RbHf6O2(CN2)3F15 (space group P-6m2) was studied in r²SCANh, where its volume per atom equals 15.9 Å3/atom.
Within r²SCAN+U+rVV10, Fe2Sb4O(CO2)4F24 (space group C2) is found to have a volume per atom of 15.5 Å3/atom.